First-principles data

clean Pt(111), tricarbonyl(trimethylenemethane)ruthenium adsorbed on a full inhibitor layer of aniline (bound by aniline → aniline*; 1.8 per nm²), at a gas pressure of 10 Pa, in a 1.67 nm² simulation cell by transition-state theory on rev-vdW-DF2//r2SCAN+rVV10 (remark: not checked against measurements; it binds more strongly between the inhibitors; rates may be too high at low temperature; with estimated vibrations) -> log10 of the equilibrium site occupancy (fraction of sites) by the intact molecule at 250 °C, neglecting reactions -9.0
Ga₂O₃ in the amorphous state, O atom (neighbours Ga at 1.78 Å (which has 4 O), Ga at 1.78 Å (4 O); 3.63 Å from the defect) at an O vacancy (charge 0; the missing O was bonded to 3 Ga; nearest metals Ga at 1.3 Å, Ga at 1.7 Å, Ga at 2.4 Å, Ga at 3.3 Å and Ga at 3.7 Å), 1 eV smearing, energy calibration from the experimental ZnO peak position by LAK with a full core hole on r2SCAN geometries (remark: such values missed their lab check; a learned potential made the glass) -> O K-edge absorption onset at a cross section of 0.25 Mb 531.53 eV, absorption-weighted mean photon energy ⟨E⟩ at the O K edge from 528 to 548 eV 538.66 eV, X-ray absorption peak energy Ep (O K edge, 1st of 4 peaks) 533.3 eV, position of the 2nd of 4 oxygen K-edge absorption peaks 535.7 eV, energy of the 3rd of 4 absorption maxima at the oxygen K edge 539.5 eV, O K-edge XAS peak position (4th of 4 peaks) 543.6 eV
aqueous-phase ligand substitution [Co(H₂O)₆]²⁺ + C₅H₇O₂⁻ → [Co(C₅H₇O₂)(H₂O)₄]⁺ + 2 H₂O, ligand, in any protonation state: acetylacetonate by LC-ωPBE-D3(BJ)/SMD//B3LYP-D4 with no outer waters (remark: the same calculation in ωB97M-V/SMD missed its lab check; the method's mean absolute error on like measurements is 8.8 log units) -> common logarithm of the equilibrium binding constant at 25 °C 15.1
Lu-doped wurtzite AlN with Lu on 16.7% of cation sites, zero pressure, one Al₄₀Lu₈N₄₈ SQS, single-domain state by r2SCAN+rVV10 -> clamped-ion piezoelectric stress constant e33 -0.47 C/m2, e33^int 2.32 C/m2, clamped-ion elastic constant C33 415 GPa
cubic gallium(III) antimonide, Cr_Ga defect by DD-RSH-CAM (remark: this method missed its lab check) -> maximum stable charge state 0.00 e
NbAs (space group I41md), free-standing 2.36 nm thick (001) film, 16 atomic layers, unlike faces with the top one Nb-terminated, 300 K, current along the less conductive in-plane <100> axis, by projection on atomic spheres by r²SCAN (remark: magnetic here, unlike the bulk, perhaps spuriously) -> G_layer/G_total (ballistic, layer 13 from the top, Nb) 7.8 %, G_layer/G_total (ballistic, layer 14 from the top, As) 1.8 %, G_layer/G_total (ballistic, layer 15 from the top, Nb) 10.9 %, G_layer/G_total (ballistic, layer 16 from the top, As) 10.1 %
the reaction HiPr-amd* → iPr-amd* + H* on Cu(111), HiPr-amd: N,N'-diisopropylacetamidine, iPr-amd: N,N'-diisopropylacetamidinate by rev-vdW-DF2 -> length of the breaking N-H bond in the transition state 1.54 angstrom, rigid-slab imaginary frequency at the first-order saddle point, given as a positive number 1112 cm⁻¹, transition-state net Bader charge of the adsorbate -0.34 e, zero-point energy contribution to the forward activation barrier -0.21 eV
otherwise H-terminated Si(001)-(2×1), reaction SiH3Cl(g) → SiH3* + Cl* (dissociative adsorption) at neighbouring atoms of two dimers in one row (bare Ge and bare Ge), 2.36 nm² surface cell by rev-vdW-DF2//r2SCAN+rVV10 (remark: not checked against measurements) -> adsorption energy before reaction (negative if bound) -0.53 eV, product energy referenced to the separated reactants -1.84 eV
reaction IrH(PF3)4(g) + 6 H2(g) + 11/3 NH3(g) → Ir(s) + 11/6 N2(g) + 4 PH3(g) + 12 HF(g) by CCSD(T) with measured sublimation enthalpies -> enthalpy of reaction at 298 K 9.66 eV
amorphous InGaZnO4 (cooled at 3 K/ps), Zn atom (neighbours O at 1.92, 1.94 and 1.95 Å; nearest metal Ga at 2.89 Å; 1.7 Å from the defect) at an O vacancy (charge +1; the missing O was bonded to 2 Ga and 1 Zn; nearest metals Ga at 1.6 Å, Zn at 1.7 Å, Ga at 2.1 Å, Zn at 3.6 Å and Zn at 3.6 Å) by HSE06 on r2SCAN geometries (remark: a learned potential made the glass; this form is never the stable one in HSE06) -> s-channel spin population in the atom's projector augmented-wave sphere 0.031 electrons, atomic p spin population (PAW sphere) 0.041 electrons, d-orbital spin population in the atom's PAW sphere 0.010 electrons
cobalt monoaluminide (space group Pm3̄m, no. 221), isolated 1.2 nm thick (110) slab, slab of 6 atomic layers, ordered N adlayer (8.9 atoms/nm²) on the top surface, 300 K, transport along [11̄0] by PBEsol (remark: not checked against measurements; the adsorbed layer is unstable against desorbing as molecules) -> conductance per unit width in the ballistic limit (Fermi energy shifted by -0.2 eV) 6.28 G₀/nm, conductance per unit width in the ballistic limit (Fermi energy shifted by -0.1 eV) 5.56 G₀/nm, conductance per unit width in the ballistic limit (Fermi energy shifted by +0.1 eV) 5.73 G₀/nm, conductance per unit width in the ballistic limit (Fermi energy shifted by +0.2 eV) 7.56 G₀/nm
gas-phase ion-pair formation e⁻ + Sn(OMe)4 → Sn(OMe)3⁻ + OCH3⁺ (rearranged) + e⁻ by B2GP-PLYP-D3(BJ)//ωB97X-D3(BJ) (remark: not checked against measurements) -> 0 K thermochemical threshold energy 7.20 eV
bare RuAl(110), Cl atom (in ClGe; bonded to Ge) of reacted GeCl4 (split into ClGe (on Ru) and 3 × Cl (on Al and Ru)), coverage 1.00 per nm² by r2SCAN on r2SCAN+rVV10 geometries (remark: other products may be lower) -> ground-state partial charge on Cl from Bader analysis -0.50 e
wurtzite gallium mononitride, As_N-B_Ga associate, most favourable atomic arrangement for each defect charge by HSE06 (remark: not checked against measurements) -> E_f(strained) − E_f(unstrained) for q = +1 at EF = E_VBM, hydrostatic ΔV/V0 = -1.5% 90 meV, E_f(strained) − E_f(unstrained) for q = +1 at EF = E_VBM, hydrostatic ΔV/V0 = +1.5% -92 meV, change in defect formation energy at -2% biaxial strain in the (001) plane for charge state +1, with the Fermi level at the VBM 212 meV, change in defect formation energy at +2% biaxial strain in the (001) plane for charge state +1, with the Fermi level at the VBM -124 meV, formation enthalpy change of the defect in charge state +1 with uniaxial loading along [100] to -1% strain, preferred orientation, Fermi energy at the valence-band edge 61 meV, formation enthalpy change of the defect in charge state +1 with uniaxial loading along [100] to +1% strain, preferred orientation, Fermi energy at the valence-band edge -18 meV
180° DW on (112̄0) in wurtzite-type ZnS, a-plane (armchair) inversion domain boundary, +2% basal-plane biaxial strain by HSE06 on r2SCAN+rVV10 geometries (remark: not checked against measurements; small changes of the gap are unreliable) -> calculated E_gap (of a single domain, on the supercell's k-mesh) 3.22 eV, calculated E_gap (with the walls, on the supercell's k-mesh) 3.20 eV, VBM position relative to the single-domain VBM 0.04 eV, conduction band minimum relative to that of a single domain 0.02 eV
3C-carborundum (space group F4̄3m, no. 216), Ga_Si defect, -1 charge state, 1 × 10²⁰ defects per cm³, excluding phonon scattering by free carriers by HSE06 (partly with r2SCAN force constants) + T-matrix and Boltzmann transport (remark: the same calculation in r2SCAN missed its lab check on dopants that give free carriers; the defect's scattering is probably a little low) -> average defect scattering rate of 2 THz phonons from the force-constant difference alone 0.0095 ns⁻¹, average defect scattering rate of 3 THz phonons from the force-constant difference alone 0.049 ns⁻¹, average defect scattering rate of 4 THz phonons from the force-constant difference alone 0.19 ns⁻¹, average defect scattering rate of 6 THz phonons from the force-constant difference alone 2.5 ns⁻¹, average defect scattering rate of 8 THz phonons from the force-constant difference alone 25 ns⁻¹, average defect scattering rate of 12 THz phonons from the force-constant difference alone 29 ns⁻¹
amorphous In-Ga-Zn oxide (In:Ga:Zn = 2:1:1), O atom (bonded to 1 In, 1 Ga and 1 Zn; 3.08 Å from the defect) at interstitial H (charge -1; as H on metal; nearest metals Zn at 1.5 Å, Ga at 2.1 Å, In at 2.6 Å, In at 3.2 Å and Ga at 3.5 Å) by HSE06 on r2SCAN geometries (remark: such values missed their lab check; a learned potential made the glass; usually not the lowest form at this charge; the sign means little, as η is near 1) -> ¹⁷O quadrupolar coupling constant C_Q -2.51 MHz
MgNi₂Sn (space group Fm3̄m, no. 225) by r2SCAN with spin–orbit coupling (remark: not checked against measurements) -> electron-phonon coupling strength λ 0.337, transport e-ph coupling strength λtr 0.384, logarithmic average phonon frequency ω_log 12.9 meV
H₂SO₄-assisted hydrolysis of the Si–O bond in Si(CH₃)₃-OSiH₃ (a low-k organosilicate cluster model) in aqueous solution, extra explicit H2O: 3, etchant: 1 mol/L, preassociated, mechanism: associative by r2SCAN-D4/SMD//B3LYP-D4 (remark: this method missed its lab check) -> Gibbs free energy of association of the separated reactants into the reactant complex at 25 °C 24.3 kJ/mol, relative Gibbs energy of TS1 (Si-O bond forming and H transfer, 25 °C, separated reactants taken as zero) 95.7 kJ/mol, G_rel of the intermediate (adduct, 25 °C, separated reactants as reference) 90.5 kJ/mol, ΔG(separated reactants → TS2) for Si–O bond cleavage with transfer of hydrogen at 25 °C 91.2 kJ/mol, Gibbs free energy of the product complex relative to the separated reactants at 25 °C 30.9 kJ/mol
polar orthorhombic (Pca21) Hf0.5Zr0.5O2 with Sr on 6.25% of the cation sites and compensating vacancies on 3.12% of the O sites, (001) film at -2% biaxial strain, one quasi-random Hf15Zr15Sr2O62 cell by r2SCAN+rVV10 -> cell volume divided by the number of cation sites 33.12 Å^3, mean polar displacement of the anions from their fluorite sites 0.294 angstrom, mean biaxial stress (tension positive) -8.8 GPa
gas-phase dissociative ionization e⁻ + NbO(OMe) → Nb(OMe)⁺ + O + 2 e⁻ by CCSD(T)//ωB97X-D3(BJ) (remark: not checked against measurements; some of this molecule's thresholds have a large triples correction) -> 0 K thermochemical threshold energy 13.70 eV
gas-phase dissociative ionization e⁻ + ZnEt(OMe) → Zn(OMe) + C2H5⁺ + 2 e⁻ by ωB97M-V//ωB97X-D3(BJ) (remark: not checked against measurements) -> 0 K thermochemical threshold energy 10.96 eV
H_i defect in amorphous In-Zn oxide, cation ratio In:Zn = 5:1, model 7 (174 atoms/cell) by HSE06 + transition-state theory with r2SCAN prefactors (remark: a learned potential made the glass; the activation energy is too high, to judge by measurements) -> log10 D (cm²/s) at 100 °C, q = +1 -16.9, log10 D (cm²/s) at 200 °C, q = +1 -13.8, log10 D (cm²/s) at 300 °C, q = +1 -11.8, log10 D (cm²/s) at 400 °C, q = +1 -10.4
substrate-free TiO₂ film (tetragonal rutile, P42/mnm) with (001) orientation and 10 layers of cations, 2×2 periodicity, 4 × (oxygen exchanged for NH) on each of the two faces per 84 Å² cell by one-shot HSE06 on r2SCAN+rVV10 orbitals and geometries (remark: not checked against measurements) -> surface energy σ (mean of both faces, relative to the crystal and free NH3 and H2O at 0 K) 2.06 J m⁻², energy per O-to-NH exchange on the clean film by reaction with NH₃ and loss of H₂O (products minus reactants) 0.980 eV